Calculated properties

Formula	Symmetry	System	experimental value	Theory	Result
tungsten trichloride (WCl3)	Immm, #71	-	-	r2SCAN+U+rVV10	computed least direct gap 2.59 eV
RbNi2S3	R-3m	-	-	hybrid DFT (HSE06)	computed band gap 1.44 eV
lithium rhenate(VII) (LiReO4)	R3m, #160	-	LiReO4 (P-1): density 4.81 g/cm³	DFT-PBE	density 2.91 g/cm³; energy above competing phases 36 meV/atom; cohesive energy 5.55 eV/atom
manganous bromide (MnBr2)	P-31m, #162	transition: Curie	-	r2SCAN+U+rVV10 fit to orders, mean field	mean-field Curie temperature by the fit to orders 124 K
CuMnB2O8	C2	-	-	DFT-PBE	computed least direct gap 0.60 eV
Be3P2	I-42d	no spin	-	DFT (r2SCAN)	shear modulus 78 GPa; Young's modulus 182 GPa
Ti2ON	R-3m, #166	-	-	DFT-PBE	shear modulus 125 GPa; Young's modulus 319 GPa
sodium metaantimonite (NaSbO2)	C2/c, #15	(010) face, against: water	-	band alignment (HSE06, as a correction to r2SCAN)	margin for making hydrogen at pH 7 by HSE06 1.35 eV; margin for making oxygen at pH 7 by HSE06 -0.22 eV; limiting margin for splitting neutral water by HSE06 -0.22 eV
CsCl-type TiFe	-	-	-	DFT-PBE	magnetic moment 0.00 μB per atom
C3H3S2I	P-1, #2	-	-	r2SCAN+D4	volume 17.2 Å³ per atom
Ca8Mg8Ti3Si5O32	Pm, #6	-	-	r2SCANh	density 3.12 g/cm³; energy above competing phases 35 meV/atom
Mn5H2F8	I4_1md, #109	neutral vacancy on the H sublattice	-	r2SCAN+U	change of the net moment by a vacancy 1 μB